Simulation summary

Compound, Space group, Method, Bulk modulus B0 [GPa]
Rb8Tl11, R-3c, r²SCAN, 10
Sc2MgTi, "P4/mmm, tetragonal", r²SCAN, 58
Mg2Ag5Al3, C2/m, r²SCAN, 84
Sc3MgO, Cm, r²SCAN, 75
LiNd2HO3, Immm, r²SCAN, 146
Ti8Ga4C3N, "P-3m1, trigonal", r²SCAN, 155
Y3RuAu2, "P4/mmm, tetragonal", r²SCAN, 102
C2H10Br2N4OS2, "P2/c, monoclinic", r²SCAN+rVV10, 15
Li2TlAlSe4, I-4, r²SCAN+rVV10, 37
Ag3BiTe3, R-3, r²SCAN+rVV10, 39
RhIr2Pt2, C2/m, r²SCAN, 316
C2S2Cl4, "P2_1/c, monoclinic", r²SCAN+rVV10, 12
ScPt2Si3, C2/m, r²SCAN, 165
MgNi2Sn, "P6_3/mmc, hexagonal", r²SCAN, 123
Cu3V(PO4)4, "Pm, monoclinic", r²SCAN, 59
ScTi2Pt2In3, "Amm2, orthorhombic", r²SCAN, 122